{"formula": "InGaZnO4 in the amorphous phase", "case": "Zn atom (bonded to 4 O at 1.91 to 2.07 Å), sample 1, generated by quenching, no defect introduced", "xc": "LAK on r2SCAN geometries", "remark": "such values missed their lab check; a learned potential made the glass", "C_Q (e²qQ/h) of ⁶⁷Zn [MHz]": 15.6}